unsupported (001) nanosheet comprising 3 cationic layers of orthorhombic Pca21-HfO2, polar axis along c, clean surfaces; one-shot HSE06 on r2SCAN+rVV10 orbitals and geometries (remark: not checked against measurements; includes the effect of the field from its faces' net charge; it may have no barrier to the lower form; only metastable); surface excess energy per unit area relative to the parent crystal, averaged over both sides 2.276 J/m2; ΔE_tot w.r.t. the bulk P21/c phase 1312.6 meV per cation
surface dissociation step CHOH* + * → COH* + H* on Co/Si-terminated CoSi(100); harmonic transition-state theory on r2SCAN+rVV10//rev-vdW-DF2 (remark: the same calculation in rev-vdW-DF2 missed its lab check on barriers; the slab's lower magnetic state isn't used); 200 °C forward rate constant, log10(k/s⁻¹) 6.1; 300 °C forward rate constant, log10(k/s⁻¹) 7.3; 400 °C forward rate constant, log10(k/s⁻¹) 8.2; common logarithm of the rate constant of the back reaction in s⁻¹ per site, at 300 °C and unit coverages 11.3
amorphous Ga2O3, O atom (bonded to 3 Ga; 2.65 Å from the defect) at an O vacancy holding one H (charge +1; as H on metal; the missing O was bonded to 4 Ga; nearest metals Ga at 1.8 Å, Ga at 2.1 Å, Ga at 2.2 Å, Ga at 2.3 Å and Ga at 3.4 Å); DFT (r2SCAN) (remark: such values missed their lab check; a learned potential made the glass); ¹⁷O quadrupole coupling constant (C_Q) 4.72 MHz; electric field gradient asymmetry parameter 0.81
gas-phase dissociation SiEt⁻ → Si⁻ + C2H5; ωB97M-V//ωB97X-D3(BJ) (remark: not checked against measurements); reaction energy for dissociation at 0 K 2.32 eV
Cl substituting for Cu at the coincidence interface of Al-terminated θ-CuAl2(001) with TiN(001), one solute atom per 0.72 nm², matched at 1:4 surface cells, rotated by 0°, TiN strained by 0.3% and 0.3%; DFT (r2SCAN) (remark: not checked against measurements; an idealized interface, with no sites tried inside the TiN); E_seg,FS (substitutional site in bulk CuAl2, solute on the CuAl2 fracture surface, negative if favourable) -3.15 eV
unsupported (101) nanosheet comprising 8 cationic layers of orthorhombic Pca21-Hf0.5Zr0.5O2, polar axis c, Hf and Zr in alternate planes, with 1 × (O²⁻ added on the positive face and O²⁻ taken off on the negative face) per 37 Å² cell; PBEsol on r2SCAN+rVV10 geometries (remark: not checked against measurements; it may have no barrier to the lower form; only metastable); vacuum level difference between the polar faces (positive minus negative) 2.22 eV
restructured a-SiO2 with OH groups after adsorption of 4.1 HF molecules per nm², removal of one surface atom as H2O(g), surface area of 1.45 nm² per cell; HSE06//r2SCAN+rVV10 (remark: not checked against measurements; a rebuilt layer, which a real surface needn't reach; an upper bound; one patch of a glass that a learned potential made); lowest removal energy found among the sites, with any ligands supplied by the surface 0.61 eV
reaction N(CH3)2* → CH3NCH2* + H* on Si-terminated ZrSi2(021) (axes c < a < b); RPBE//rev-vdW-DF2 (remark: not checked against measurements); ΔEr (each adsorbed species calculated separately) 0.37 eV